DFT results

According to r2SCAN, Al-site Mn at the commensurate RuAl(110)/TiN(111) heterointerface, N-terminated on the TiN side (substituting at the most open Al lattice site, areal density one solute per 1.64 nm², 13:21 cell matching, rotation angle 11.3°, TiN in-plane strains of 1.7% and -1.2%) (remark: not checked against measurements; an idealized interface, with no sites tried inside the TiN) has an E_seg relative to a substitutional site in bulk RuAl (negative if bound) of 0.00 eV.
According to r2SCAN, Si substituting for Ru at the coincidence interface of RuAl(110) with Ta-terminated WC-type TaN(0001) (one impurity atom per 1.51 nm², near-coincidence match of 6:10 surface cells, in-plane rotation 24.7°, misfit accommodated by straining TaN 1.6% and -0.5%) (remark: not checked against measurements; an idealized interface, with no sites tried inside the TaN; a lower, rearranged form isn't counted) has an E_seg at the most stable segregation site, relative to a substitutional site in bulk RuAl (negative if bound) of -0.05 eV.